Computed values

Mg₂HgS₃ (magnesium mercury sulfide) in No. 9
functional: PBEsol+D3
me*: 0.21 m_e

BiNbO₄ (bismuth niobium oxide) in No. 36
functional: mBJ
me*: 1.08 m_e

Sr4Se3S in Pm-3m
functional: DFT-r2SCAN
me*: 0.40 m_e

Co₄Sb₄TeSe₃ in No. 146
functional: MS2
me*: 4.18 m_e

Hf2ZrTiS8 in Pm
functional: r2SCAN+D3(BJ)
remark: doubtful
me*: 0.66 m_e

Bi₃AsSe₆ in No. 160
functional: r2SCAN+D3(BJ)
me*: 0.22 m_e

LiIn₂NbO₆ (lithium indium niobium oxide) in No. 146
functional: DFT-r2SCAN
me*: 0.49 m_e

BaSr₂Mg₆N₆ (barium strontium magnesium nitride) in No. 162
functional: vdW-DF-cx
me*: 0.50 m_e

Be4MgSe4Te in Imm2
functional: HISS
me*: 0.38 m_e

AlInGa4PAs5 in Pmm2
functional: AM05
me*: 0.05 m_e

GaMg₂PN₄ in No. 31
functional: AK13
me*: 0.37 m_e

Zn₄CsP₂As in No. 123
functional: MVS
me*: 0.25 m_e

InAuI₂ (indium gold iodide) in No. 12
functional: DFT-r2SCAN
me*: 0.42 m_e

Sc₂S₂Te in No. 71
functional: M11-L
me*: 1.00 m_e

K₂PtTe₂ (potassium platinum telluride) in No. 36
functional: TM
me*: 0.50 m_e

SrMgZn₂H₈ (strontium magnesium zinc hydride) in No. 65
functional: DFT-PBEsol
remark: doubtful: the gap is so narrow that the bands may be inverted
me*: 0.27 m_e